First-principles data

SiHCl$_2$* on Ni/Si-terminated NiSi(111) bearing 1.3 pre-adsorbed N,N′-diisopropylacetamidinate (iPr-amd) ligands per nm², 1.54 nm² cell, iPr-amd: N,N'-diisopropylacetamidinate | optB88-vdW//rev-vdW-DF2 (remark: the same calculation in rev-vdW-DF2 missed its lab check on clean surfaces) | ΔE$_f$ (vs. HCl(g), SiH$_4$(g), H$_2$(g)): -2.76 eV
H interstitial near the amorphous Al$_2$O$_3$/amorphous Si$_3$N$_4$ interface, amorphous Si$_3$N$_4$ layer, 2.3 Å away from interface 2, bonded to 1 nitrogen when the charge is +1, and to 1 aluminum and 1 silicon when it is -1, Fermi level at the top of the valence band of amorphous Si$_3$N$_4$, with respect to H$_2$ molecules | hybrid DFT (HSE06) (remark: one site in one model; its depth differs with its charge; not checked against measurements) | defect formation energy in charge state -1: 2.01 eV
interstitial H in amorphous In-Mg-Zn-O with an In:Mg:Zn atomic ratio of 3:1:2, average over sites, Fermi energy at the conduction band bottom, with respect to ½H$_2$ | hybrid DFT (HSE06) (remark: a learned potential made the glass; not checked against measurements) | formation energy in charge state +1: -0.84 eV | formation energy in charge state -1 (hydride configurations only for charge -1): 1.14 eV
Cu(CH3C(CH2)CH3) adsorbed on Al/Cu-terminated η2-CuAl(001) (axes b < c < a) | r2SCAN+rVV10//rev-vdW-DF2 (remark: the same calculation in rev-vdW-DF2 missed its lab check) | energy of formation from Cu(s), CH$_4$(g) and H$_2$(g): 3.25 eV
atomic O on the (110) facet of RhAl terminated by both Al and Rh, precovered with 6.9 Al(CH$_3$) per square nanometre, slab area 1.01 × 10⁻¹⁴ cm² per cell | rev-vdW-DF2 (remark: this method missed its lab check on clean surfaces; an adsorbed state may be short-lived) | ΔE$_{form}$ (ref. H$_2$O(g) and H$_2$(g)): 0.64 eV | adsorption energy penalty vs. the clean surface (positive = weaker binding): 1.20 eV
N_O point defect close to the interface of amorphous Al$_2$O$_3$ on amorphous InGaZn$_4$O$_7$, 0.0 Å into the amorphous Al2O3 from interface 1, at a site bonded to 2 Al + 2 Zn, Fermi level at the VBM of amorphous InGaZn4O7, against N2 molecules and O2 molecules | HISS (remark: one site in one model; includes a wider rearrangement of the stack; not checked against measurements) | defect formation energy in charge state +3: -0.19 eV | defect formation energy in charge state +2: 0.85 eV
interstitial O in amorphous In-Ga oxide (In:Ga = 3:1), at a site where it rests at charge 0 as a peroxide ion, with O bonded to In at 2.11 Å, In at 2.13 Å, and O bonded to In at 2.12 Å, Ga at 2.14 Å, Fermi level at the conduction band minimum, against ½O2 | hybrid DFT (HSE06) (remark: a learned potential made the glass; not checked against measurements, and a related check on crystals missed; a single hole may be bound too weakly; one site in one model; includes a lasting rearrangement of the glass) | formation energy in charge state -1: 0.51 eV
interstitial O in amorphous In-Zn-O with an In/Zn atomic ratio of 5/1, relative to (1/2)O$_2$ with E$_F$ at the CB minimum, site whose relaxed q = 0 state is a peroxy group, bonds in Å: first O to Zn 1.95 and In 2.36, second O to Zn 2.12 and In 2.15 | HISS (remark: a learned potential made the glass; not checked against measurements, and a related check on crystals missed; a single hole may be bound too weakly; one site in one model; includes a lasting rearrangement of the glass) | formation energy in charge state -1: 0.34 eV
TiCl adsorbed on Si/Ti-terminated Ti5Si3(0001) | RPBE//rev-vdW-DF2 (remark: the same calculation in rev-vdW-DF2 missed its lab check) | energy of formation from Ti(s), HCl(g) and H$_2$(g): -2.08 eV
Ga vacancy near the interface of a HfO$_2$ layer on a GaN(0001) substrate, GaN side of interface 1, 6.1 Å in, Ga-face GaN(0001) in contact with HfO$_2$, bonded to 4 N, E$_F$ at VBM of GaN, against α-Ga | hybrid DFT (HSE06) (remark: one site in one model; not converged with the cell's size; a hybrid's energy for a metal is a doubtful reference; not checked against measurements) | defect formation energy in charge state -3: 12.63 eV
interstitial F in amorphous In2O3, at a site where it rests at charge -1 as a fluoride ion, with F bonded to In at 2.17 Å, In at 2.19 Å, In at 2.59 Å, Fermi level at the conduction band minimum, against ½F2 | hybrid DFT (HSE06) (remark: a learned potential made the glass; not checked against measurements; one site in one model) | formation energy in charge state -1: -2.52 eV
HCO/Rh(211) precovered with hfac at a density of 1.7 nm⁻², 1.78 nm² cell, hfac: hexafluoroacetylacetonate | RPBE//rev-vdW-DF2 (remark: the same calculation in rev-vdW-DF2 missed its lab check on clean surfaces; the layer has a lower arrangement that the search missed; the search may have missed a lower arrangement of the layer) | ΔE$_f$ (vs. CH$_4$(g), H$_2$O(g), H$_2$(g)): 1.52 eV
CH2CH adsorbed on Si-terminated HfSi(210) (axes b < c < a) | r2SCAN+rVV10//rev-vdW-DF2 (remark: the same calculation in rev-vdW-DF2 missed its lab check) | ΔE$_{form}$ (ref. CH$_4$(g) and H$_2$(g)): 1.82 eV
O interstitial near the interfaces of a HfO$_2$/SiO$_2$/Si(110) gate stack, 2.3 Å into the amorphous HfO2 from interface 3, the second interface of SiO2 with HfO2, bonded to 3 Hf + 1 O at charge 0, bonded to 2 Hf at charge -2, Fermi level at the VBM of Si, against O2 molecules | hybrid DFT (HSE06) (remark: one site in one model; not checked against measurements) | defect formation energy in charge state 0: 0.85 eV
atomic Ti adsorbate on the Al termination of Al$_3$Ti(110) after preadsorption of Al(CH$_3$) to a surface density of 5.7 per nm², slab area 1.4 × 10⁻¹⁴ cm² per cell | rev-vdW-DF2 (remark: this method missed its lab check on clean surfaces; the layer rearranges into a lower form than its reference; the search may have missed a lower arrangement of the layer) | formation energy relative to the Ti bulk phase: -0.20 eV | adsorption energy penalty vs. the clean surface (positive = weaker binding): -1.00 eV
SiH$_3$SiH$_2$* on Mo$_3$Si(110) (Si-terminated) with 7.4 Br per nm² pre-adsorbed, slab area 1.35 × 10⁻¹⁴ cm² per cell | optB88-vdW//rev-vdW-DF2 (remark: the same calculation in rev-vdW-DF2 missed its lab check on clean surfaces; the layer rearranges into a higher form than its reference, and a lower one may exist; an adsorbed state may be short-lived) | ΔE$_{form}$ (ref. SiH$_4$(g) and H$_2$(g)): 0.20 eV
SiH$_3$SiH$_2$ adsorbate on RuSi(110) in the CsCl structure, terminated by both Ru and Si, carrying 7.2 preadsorbed Cl per nm², slab area 0.97 × 10⁻¹⁴ cm² per cell | RPBE//rev-vdW-DF2 (remark: the same calculation in rev-vdW-DF2 missed its lab check on clean surfaces; the surface itself rearranges; an adsorbate has partly split) | ΔE$_{form}$ (ref. SiH$_4$(g) and H$_2$(g)): 0.31 eV
cyclo[CH$_2$CH$_2$CHCHCH] adsorbed on Al-terminated D0₂₃-ZrAl$_3$(110) | rev-vdW-DF2 (remark: this method missed its lab check) | ΔE$_{form}$ (ref. CH$_4$(g) and H$_2$(g)): 4.26 eV
CH$_2$OH* on C$_2$H$_5$-precovered Ru(10-15), 5.9 C$_2$H$_5$ nm⁻², slab area 1.35 × 10⁻¹⁴ cm² per cell | RPBE//rev-vdW-DF2 (remark: the same calculation in rev-vdW-DF2 missed its lab check on clean surfaces; the layer rearranges into a higher form than its reference, and a lower one may exist; the layer has a lower arrangement that the search missed; the search may have missed a lower arrangement of the layer) | ΔE$_f$ (vs. CH$_4$(g), H$_2$O(g), H$_2$(g)): 2.70 eV | adsorption energy penalty vs. the clean surface (positive = weaker binding): 1.55 eV
Al(N(CH3)2)(iPr-amd) adsorbed on Al-terminated Ni2Al3(10-11), iPr-amd: N,N'-diisopropylacetamidinate | RPBE//rev-vdW-DF2 (remark: the same calculation in rev-vdW-DF2 missed its lab check) | E$_f$ (vs. Al(s), CH$_4$(g), NH$_3$(g), H$_2$(g)): 9.64 eV
Al(CH3)2 adsorbed on Al/Sc-terminated Al3Sc(111) precovered with 8.6 Br per nm², 1.16 nm² cell | optB88-vdW//rev-vdW-DF2 (remark: the same calculation in rev-vdW-DF2 missed its lab check on clean surfaces; the layer rearranges into a higher form than its reference, and a lower one may exist; an adsorbed state may be short-lived) | energy of formation from Al(s), CH$_4$(g) and H$_2$(g): 0.32 eV
atomic H adsorbed on Al/Ni-terminated NiAl(110) precovered with 3.0 (EtCp) per nm², 1.64 nm² cell | rev-vdW-DF2 (remark: this method missed its lab check on clean surfaces) | ΔE$_f$ (vs. H$_2$(g)): -0.34 eV
interstitial H near the orthorhombic Hf$_{0.5}$Zr$_{0.5}$O$_2$(100)/amorphous Al$_2$O$_3$ interface, 6.4 Å into the orthorhombic Hf0.5Zr0.5O2 from interface 1, bonded to 1 O at charge +1, bonded to 1 Hf + 2 Zr at charge -1, Fermi level at the VBM of orthorhombic Hf0.5Zr0.5O2, against H2 molecules | HISS (remark: one site in one model; the H stays a proton, with its electrons on the stack's own atoms; not checked against measurements) | defect formation energy in charge state 0: 2.68 eV
near-interface Ge vacancy in SiO$_2$/Si$_{0.75}$Ge$_{0.25}$(110) (Si$_{0.75}$Ge$_{0.25}$ pseudomorphic to Si), interface 1, 6.8 Å into the Si$_{0.75}$Ge$_{0.25}$, site coordinated by 1 Ge and 3 Si, Fermi level at the valence-band maximum of Si$_{0.75}$Ge$_{0.25}$, relative to Ge | DFT (r2SCAN) (remark: one site in one model; not checked against measurements) | defect formation energy in charge state -2: 4.18 eV